Calculated properties

At the DFT-PBEsol level, Cr₁₁Si₅ [Pm3̄m, no. 221] (remark: doubtful) shows a ΔEf of -0.17 eV/atom.
According to DFT-r2SCAN, IrCo [Pm3̄m, no. 221] (remark: not the ground state) has a ΔEf of 0.10 eV/atom.
At the DFT-r2SCAN level, BaCa2Al [Cmcm] shows a ΔEf of -0.12 eV/atom.
At the DFT-PBEsol level, Cu₃InS₆ [Cmmm, no. 65] shows a ΔEf of -0.10 eV/atom.
According to DFT-r2SCAN, Y₂TaCo₂ [Immm, no. 71] has a ΔEf of -0.06 eV/atom.
At the DFT-HSE06 level, Pt₃Te₂ [R32, no. 155] (remark: doubtful: it includes the strain energy of another functional's geometry) shows a ΔEf of -0.41 eV/atom.
According to optB88-vdW, Fe₂GaC [P6₃/mmc, no. 194] (remark: not the ground state; doubtful: it includes the strain energy of another functional's geometry) has a ΔEf of -0.02 eV/atom.
According to PET-OMat-S (machine-learned potential), Ca₂Rh₃P [R3̄m, no. 166] has a ΔEf of -0.71 eV/atom.
At the DFT (LDA) level, LiHfRh₄Zn₂ [P4/mmm, no. 123] (remark: doubtful: it includes the strain energy of another functional's geometry) shows a ΔEf of -0.54 eV/atom.
At the MACE-MPA-0 (machine-learned potential) level, Ti₅Ge₃C [P6₃/mcm, no. 193] shows a ΔEf of -0.80 eV/atom.
At the DFT (LDA) level, Zr2NiPd [Pmc21] (remark: doubtful: it includes the strain energy of another functional's geometry) shows a ΔEf of -0.54 eV/atom.
According to DFT-r2SCAN, Ga₂Al₄AsSb₅ [Pmm2, no. 25] has a ΔEf of -0.28 eV/atom.
At the LAK level, VCd3 [Pm-3m] shows a ΔEf of 0.21 eV/atom.
According to DFT-HSE06, UPt₄Ag [F4̄3m, no. 216] (remark: doubtful: it includes the strain energy of another functional's geometry) has a ΔEf of -0.57 eV/atom.
At the DFT-HSE06 level, CsKS [Pnma, no. 62] (remark: doubtful: it includes the strain energy of another functional's geometry) shows a ΔEf of -1.11 eV/atom.
At the DFT (LDA) level, UPd₂Sn₂ [I4/mmm, no. 139] shows a ΔEf of -0.17 eV/atom.
At the DFT-r2SCAN level, V2Cu3 [I4/mmm] shows a ΔEf of 0.10 eV/atom.
At the DFT-r2SCAN level, Ba₂Fe₂OSe₂H₂ [I4/mmm, no. 139] shows a ΔEf of -1.12 eV/atom.
According to PET-OMAD-S (machine-learned potential), Na2GaH5 [P4/mmm] has a ΔEf of -0.03 eV/atom.
At the OFR2 level, U₂SbN₂ [P3̄m1, no. 164] shows a ΔEf of -1.32 eV/atom.
At the DFT-PBEsol level, SrAu₂P₂ [I4/mmm, no. 139] shows a ΔEf of -0.49 eV/atom.
At the DFT-PBEsol level, WTi₄C₅ [R3m, no. 160] shows a ΔEf of -0.19 eV/atom.
According to DFT-r2SCAN, YRu4Sn6 [I-42m] has a ΔEf of -0.33 eV/atom.
At the rev-vdW-DF2 level, SnCu₂SbBi₂ [Cm, no. 8] (remark: doubtful: it includes the strain energy of another functional's geometry) shows a ΔEf of 0.15 eV/atom.
According to DFT-PBEsol, BaSr₂Cd₃O₆ [C2, no. 5] has a ΔEf of -1.85 eV/atom.
According to vdW-DF2, C₄H₆Se₄ [P2₁/c, no. 14] has a ΔEf of 0.10 eV/atom.
According to SCAN, CaTaNO2 [P4mm] has a ΔEf of -2.61 eV/atom.
At the PET-OMAD-S (machine-learned potential) level, Zr4VC3N2 [R-3m] shows a ΔEf of -1.28 eV/atom.
At the WC level, InCoSb [F4̄3m, no. 216] shows a ΔEf of -0.07 eV/atom.
According to DFT-PBEsol, MgHg₂STe₂ [P3m1, no. 156] has a ΔEf of -0.45 eV/atom.
According to MACE-MPA-0 (machine-learned potential), TiFeRhGe [F-43m] has a ΔEf of -0.56 eV/atom.
According to r2SCAN+rVV10, FeSi4O4 [Cmmm] has a ΔEf of -1.13 eV/atom.